DFT results

Q: What does optB88-vdW//rev-vdW-DF2 give for the elementary step Si<sub>2</sub>H<sub>6</sub>_ad → 2 SiH<sub>3</sub>_ad on Mo(110) with a Si precoverage of 10.7 × 10¹⁴ atoms/cm² (1.12 nm² cell) (remark: not checked against measurements)?
A: The reaction energy with each species adsorbed separately is -1.21 eV.

Q: What does r2SCAN+rVV10//rev-vdW-DF2 give for the splitting of surface-bound cyclo[C(CC)CCCHCHCH] into the adsorbed fragments cyclo[CCCCHCHCH] and C2 on ruthenium (10-15) (remark: not checked against measurements)?
A: The reaction energy with each species adsorbed separately is 0.07 eV.